First-principles data

dehydrated amorphous SiO2 surface exposing strained silicon atoms and bearing 1.4 free OH groups per square nanometer, surface O atom (bonded to Si, and to Ta of the adsorbate; 1.1 Å below the adsorbate-free surface's top heavy atom) beside reacted TaCl5 (inserted into a surface Si-O bond), 0.69 nm⁻² coverage by PBEsol ΔSCF on r2SCAN+rVV10 geometries (remark: its lab check passed, but had no case like this; one small patch, and a learned potential made the glass; the surface is metastable, as it has a lower form; other products may be lower) -> EB(O 1s) (adsorbate-free surface E_vac = 0, calibrated to one experimental line) 537.23 eV, O 1s CLS relative to the substrate component -0.94 eV